DFT results

At the HSE06 level, Cd substituting for Ag (next to 8 Ag and 4 Ga) in AlGaAg₆ (P4/mmm, no. 123) (sublattice concentration 1/24) shows a density of states within about 0.4 eV of the Fermi energy of 0.268 states/eV per atom. According to PBEsol, Ir substituting for I in potassium difluoroiodate (KIO₂F₂) (Pca2₁, no. 29) (sublattice concentration 1/4) (remark: doubtful: the moment doesn't fit the electron count, so bands are partly filled on this k-mesh) has a net magnetic moment of the simulation cell (spin only) of 0.667 μ_B and a maximum site-projected spin moment of 0.260 μ_B. Experiment gives undoped ZnTe (cubic, F-43m) a band gap of 2.26 eV (300 K). According to HSE06, Cd substituting for Zn in zinc telluride (ZnTe) (12.5% Cd doping) has a calculated largest gap near E_F of 1.991 eV and a calculated electronic gap between occupied and empty levels of 1.991 eV. At the HSEsol level, Au₄Ta (I4/mmm, no. 139) shows a calculated band-gap energy of 0.00 eV.